Compound; Space group; Functional; Result
Na2Lu(CO3)(PO4); P2_1/m, #11; r2SCAN; m* of holes at 2° from the a-axis 6.4 m_e
Tm3GaO6; Cmc2_1, #36; r2SCAN; "mh* along c 0.79 m_e; m*h,b 9.9 m_e; effective mass of holes in the a direction 15 m_e"
C16H36Ag2N8O8; P-1, #2; r²SCAN+rVV10; "m* of holes at 12° from the a-axis 5.3 m_e; effective hole mass along a direction 16 degrees from the crystallographic b axis 18 m_e"
Au3NbTe2Se2; Cmm2, #35; r²SCAN+rVV10; "effective mass of holes in the a direction 0.26 m_e; mh* along c 0.44 m_e; m*h,b 0.66 m_e"
Na3Dy2YTe6; C2/m, #12; r²SCAN+rVV10; "m*h,b 0.37 m_e; effective mass of holes in the a direction 0.37 m_e; hole effective mass mh* normal to the (001) plane 2.4 m_e"
Cs2CdZn2O4; C2/m, #12; r2SCAN; "m*h,b 0.92 m_e; hole mass 2° off the c-axis 14 m_e; hole eff. mass (2° from bc-plane normal) 44 m_e"
Rb3PrNd2Te6; C2/m, #12; r²SCAN+rVV10; "m*h,b 0.40 m_e; effective mass of holes in the a direction 0.40 m_e; hole effective mass mh* normal to the (001) plane 2.2 m_e"
K2Pd(SCN)4; P2_1/c, #14; r2SCAN; effective mass of holes in the a direction 6.8 m_e
Rb4Hg3F10; I4/mmm, #139; r2SCAN; basal-plane hole effective mass 1.0 m_e
HgZn2Te3; Cc; r²SCAN+rVV10; "hole mass 7° off [101] 0.41 m_e; hole mass 7° off [10−1] 0.50 m_e; m*h,b 0.66 m_e"
Pb3S2Cl2; C2/m; r²SCAN+rVV10; "hole effective mass at 14° from the normal to the ab plane 0.29 m_e; m*h,b 1.2 m_e; m* of holes at 14° from the a-axis 1.2 m_e"
ordered Na0.75Li0.25H; Cmmm, #65; r2SCAN; "mh* along c 0.85 m_e; effective mass of holes in the a direction 0.96 m_e; m*h,b 3.2 m_e"
CuV2F12; P-1, #2; r²SCAN+rVV10; m* of holes at 6° from the a-axis 13 m_e
FeSO3; Pnma, #62; r²SCAN+U; "mh* along c 2.9 m_e; effective mass of holes in the a direction 7.9 m_e; m*h,b 12 m_e"
PtC10N2H8Cl4; P-1, #2; r²SCAN+rVV10; hole mass 7° off [01−1] 28 m_e
Na2HgS2; Pbca, #61; r2SCAN; "mh* along c 1.9 m_e; effective mass of holes in the a direction 2.1 m_e; m*h,b 40 m_e"
SmBiO2Br2; P4mm; r²SCAN+rVV10; "basal-plane hole effective mass 1.2 m_e; mh* along c 7.9 m_e"
RbAgCoBr4; P21/m; r²SCAN+U+rVV10; "m*h,b 0.85 m_e; mh* along c 35 m_e"
HfTiRh2Sb2; Pm, #6; r2SCAN; "m* of holes at 11° from the a-axis 0.71 m_e; mh* perpendicular to that direction 0.72 m_e"
GdYO2Cl2; P4mm, #99; r2SCAN; "basal-plane hole effective mass 1.5 m_e; mh* along c 4.2 m_e"
YAgCr2O8; I-4, #82; r2SCAN; basal-plane hole effective mass 4.8 m_e
K2CaCdP2; Ibam, #72; r²SCAN+rVV10; "effective mass of holes in the a direction 0.69 m_e; mh* along c 1.4 m_e; m*h,b 5.1 m_e"
La2CdO2S2; P4_2/nmc, #137; r2SCAN; "basal-plane hole effective mass 0.98 m_e; mh* along c 3.6 m_e"
Tb3FeAlS7; P63; r2SCAN; "basal-plane hole effective mass 12 m_e; mh* along c 1.8 m_e"